Task: estimate the HSE06 on r2SCAN geometries result for an In atom (bonded to 5 O; 3.64 Å from the defect) at an O vacancy holding two H (charge +2; as one H on metal and a hydroxyl; the missing O was bonded to 1 In, 1 Ga and 1 Zn; nearest metals Ga at 1.6 Å, Zn at 2.0 Å, Zn at 3.0 Å, In at 3.0 Å and In at 3.6 Å) in amorphous InGaZnO4 of low density (5.24 g/cm³) (remark: such values missed their lab check, which had only other elements; a learned potential made the glass).
Answer: C_Q(¹¹⁵In) 268 MHz